First-principles data

## tetragonal germanium(IV) oxide, substitutional Sr impurity at the Ge site (SrGe), μ$_i$ = μ$_i$(pure element) for every species
r2SCAN with HSE06 band edges results
remark: not converged with the cell's size; not checked against measurements
formation energy with the Fermi level at midgap: 4.24 eV
energetically most favorable charge state, Fermi level halfway between VBM and CBM: -2 e

## gallium(III) antimonide-I, substitutional Br impurity at the Sb site (BrSb), μ$_i$ = μ$_i$(pure element) for every species
rev-vdW-DF2 with HSE06 band edges results
remark: an unsure finite-size correction; not checked against measurements
formation energy with the Fermi level at midgap: 0.91 eV
energetically most favorable charge state, Fermi level halfway between VBM and CBM: 1 e

## rhombohedral dibismuth tritelluride (R$\bar{3}$m), substitutional Nb impurity at the Bi site (NbBi), μ$_i$ = μ$_i$(pure element) for every species
rev-vdW-DF2 with HSE06 band edges results
remark: not checked against measurements
formation energy with the Fermi level at midgap: 0.60 eV
energetically most favorable charge state, Fermi level halfway between VBM and CBM: 2 e

## ordered Ga$_{0.5}$Al$_{0.5}$Sb (P$\bar{4}$m2), substitutional Cu impurity at the Ga site (CuGa), ordered alloy, chemical potentials referenced to the elemental phases
rev-vdW-DF2 with HSE06 band edges results
remark: not checked against measurements
formation energy with the Fermi level at midgap: 1.23 eV
energetically most favorable charge state, Fermi level halfway between VBM and CBM: -2 e

## tetragonal barium metatitanate (P4mm), substitutional Mo impurity at the Ba site (MoBa), μ$_i$ = μ$_i$(pure element) for every species
hybrid DFT (HSE06) results
remark: the perfect host is probably unstable at 0 K; a hybrid suits this metal reservoir poorly; not checked against measurements
formation energy with the Fermi level at midgap: 3.06 eV
energetically most favorable charge state, Fermi level halfway between VBM and CBM: 4 e
defect formation energy of the +4 charge state for E$_F$ at the valence band edge: -3.63 eV
defect formation energy of the +3 charge state for E$_F$ at the valence band edge: -1.85 eV
defect formation energy of the +2 charge state for E$_F$ at the valence band edge: 0.22 eV
defect formation energy of the +1 charge state for E$_F$ at the valence band edge: 2.85 eV

## Mg3CdTe4 (P-43m), Ag on Mg's site, an ordered alloy, with the pure elements as reservoirs
rev-vdW-DF2 with HSE06 band edges results
remark: not checked against measurements
formation energy with the Fermi level at midgap: 2.09 eV
energetically most favorable charge state, Fermi level halfway between VBM and CBM: -1 e

## PbZrO$_3$ (lead(II) zirconate) (Pbam), substitutional Nb impurity at the Pb site (NbPb), site 4h, CN = 8 (O), ⟨d⟩ = 2.73 Å, elemental chemical-potential references
rev-vdW-DF2 with HSE06 band edges results
remark: not checked against measurements
formation energy with the Fermi level at midgap: -2.30 eV
energetically most favorable charge state, Fermi level halfway between VBM and CBM: 3 e

## luzonite Ga$_{0.75}$Al$_{0.25}$As (P$\bar{4}$3m), substitutional K impurity at the Ga site (KGa), ordered alloy, chemical potentials referenced to the elemental phases
r2SCAN with HSE06 band edges results
remark: not converged with the cell's size; not checked against measurements
formation energy with the Fermi level at midgap: 3.13 eV
energetically most favorable charge state, Fermi level halfway between VBM and CBM: -1 e

## In4AsP3 (P-43m), interstitial Au, an ordered alloy, with the pure elements as reservoirs
r2SCAN+rVV10 with HSE06 band edges results
remark: a lower state may be missing; not checked against measurements
formation energy with the Fermi level at midgap: 1.62 eV
energetically most favorable charge state, Fermi level halfway between VBM and CBM: 1 e

## trigonal yttrium oxide fluoride, Ni at an interstitial site (Ni$_{\mathrm{i}}$), μ$_i$ = μ$_i$(pure element) for every species
rev-vdW-DF2 with HSE06 band edges results
remark: a lower state may be missing; not checked against measurements
formation energy with the Fermi level at midgap: 3.86 eV
energetically most favorable charge state, Fermi level halfway between VBM and CBM: 1 e

## As$_2$Se$_3$ (diarsenic triselenide) (C2/m), substitutional Cd impurity at the As site (CdAs), at the 4i position with 6 Se nearest neighbours, average bond length 2.68 Å, with elemental reservoirs
r2SCAN+rVV10 with HSE06 band edges results
remark: not checked against measurements
formation energy with the Fermi level at midgap: -0.94 eV
energetically most favorable charge state, Fermi level halfway between VBM and CBM: -1 e

## zinc-blende GaP (F-43m), Ca on Ga's site, with the pure elements as reservoirs
hybrid DFT (HSE06) results
remark: not checked against measurements
formation energy with the Fermi level at midgap: 0.86 eV
energetically most favorable charge state, Fermi level halfway between VBM and CBM: -1 e
defect formation energy of the +1 charge state for E$_F$ at the valence band edge: 1.52 eV
defect formation energy of the 0 charge state for E$_F$ at the valence band edge: 1.64 eV
defect formation energy of the -1 charge state for E$_F$ at the valence band edge: 1.99 eV

## zincblende zinc telluride, Fe at an interstitial site (Fe$_{\mathrm{i}}$), μ$_i$ = μ$_i$(pure element) for every species
r2SCAN+rVV10 with HSE06 band edges results
remark: a lower state may be missing; not checked against measurements
formation energy with the Fermi level at midgap: 2.44 eV
energetically most favorable charge state, Fermi level halfway between VBM and CBM: 1 e

## ordered Ga$_{0.25}$Al$_{0.75}$P (P$\bar{4}$3m), O at an interstitial site (O$_{\mathrm{i}}$), ordered alloy, chemical potentials referenced to the elemental phases
r2SCAN with HSE06 band edges results
remark: a lower state may be missing; not checked against measurements
formation energy with the Fermi level at midgap: -1.75 eV
energetically most favorable charge state, Fermi level halfway between VBM and CBM: 0.00 e

## ordered Mg$_{0.125}$Zn$_{0.875}$Se (F$\bar{4}$3m), substitutional Er impurity at the Mg site (ErMg), ordered alloy, chemical potentials referenced to the elemental phases
r2SCAN with HSE06 band edges results
remark: the guest's 4f shell is frozen; not checked against measurements
formation energy with the Fermi level at midgap: -0.72 eV
energetically most favorable charge state, Fermi level halfway between VBM and CBM: 1 e

## Ga3AlP4 (P-43m), Pt on Ga's site, an ordered alloy, in the growth that favours it most, with chemical potentials relative to the elements of -1.29 eV for Pt and -0.5 eV for Ga
r2SCAN with HSE06 band edges results
remark: not checked against measurements
formation energy with the Fermi level at midgap: 2.72 eV

## ferroelectric lithium metaniobate (R3c), substitutional K impurity at the Li site (KLi), μ$_i$ = μ$_i$(pure element) for every species
hybrid DFT (HSE06) results
remark: not checked against measurements
formation energy with the Fermi level at midgap: 2.13 eV
energetically most favorable charge state, Fermi level halfway between VBM and CBM: 0.00 e
defect formation energy of the +4 charge state for E$_F$ at the valence band edge: -3.23 eV
defect formation energy of the 0 charge state for E$_F$ at the valence band edge: 2.13 eV

## ordered In$_{0.25}$Al$_{0.75}$P (P$\bar{4}$3m), substitutional Mn impurity at the Al site (MnAl), ordered alloy, chemical potentials referenced to the elemental phases
rev-vdW-DF2 with HSE06 band edges results
remark: not checked against measurements
formation energy with the Fermi level at midgap: 1.69 eV
energetically most favorable charge state, Fermi level halfway between VBM and CBM: -1 e

## BiSbTe$_3$ (P2/m), substitutional C impurity at the Bi site (CBi), ordered alloy, chemical potentials referenced to the elemental phases
hybrid DFT (HSE06) results
remark: an unsure finite-size correction; not checked against measurements
formation energy with the Fermi level at midgap: 4.66 eV
energetically most favorable charge state, Fermi level halfway between VBM and CBM: 0.00 e
defect formation energy of the +1 charge state for E$_F$ at the valence band edge: 4.35 eV
defect formation energy of the 0 charge state for E$_F$ at the valence band edge: 4.66 eV
defect formation energy of the -1 charge state for E$_F$ at the valence band edge: 5.19 eV

## rhombohedral Sb2Te3 (R-3m), Li on Sb's site, with the pure elements as reservoirs
rev-vdW-DF2 with HSE06 band edges results
remark: an unsure finite-size correction; not checked against measurements
formation energy with the Fermi level at midgap: -1.51 eV
energetically most favorable charge state, Fermi level halfway between VBM and CBM: -2 e

## t-hafnium(IV) oxide, substitutional Li impurity at the Hf site (LiHf), μ$_i$ = μ$_i$(pure element) for every species
hybrid DFT (HSE06) results
remark: not converged with the cell's size; a hybrid suits this metal reservoir poorly; not checked against measurements
formation energy with the Fermi level at midgap: 5.63 eV
energetically most favorable charge state, Fermi level halfway between VBM and CBM: -3 e
defect formation energy of the +2 charge state for E$_F$ at the valence band edge: 7.45 eV
defect formation energy of the +1 charge state for E$_F$ at the valence band edge: 8.37 eV
defect formation energy of the -1 charge state for E$_F$ at the valence band edge: 11.64 eV
defect formation energy of the -3 charge state for E$_F$ at the valence band edge: 15.13 eV

## Ge4SeS3 (P-1), Sn on Ge's site, an ordered alloy, on the 2i site with 3 S neighbours at a mean 2.44 Å, with the pure elements as reservoirs
rev-vdW-DF2 with HSE06 band edges results
remark: not checked against measurements
formation energy with the Fermi level at midgap: -0.31 eV
energetically most favorable charge state, Fermi level halfway between VBM and CBM: 0.00 e

## Ge4Se3S (P-1), Er on Ge's site, an ordered alloy, on the 2i site with 1 S + 2 Se neighbours at a mean 2.53 Å, with the pure elements as reservoirs
hybrid DFT (HSE06) results
remark: the guest's 4f shell is frozen; not checked against measurements
formation energy with the Fermi level at midgap: -3.62 eV
energetically most favorable charge state, Fermi level halfway between VBM and CBM: 1 e
defect formation energy of the +1 charge state for E$_F$ at the valence band edge: -4.35 eV

## MgZnO2 (Pmc21), interstitial Ag, an ordered alloy, with the pure elements as reservoirs
rev-vdW-DF2 with HSE06 band edges results
remark: a lower state may be missing; not checked against measurements
formation energy with the Fermi level at midgap: 3.36 eV
energetically most favorable charge state, Fermi level halfway between VBM and CBM: 1 e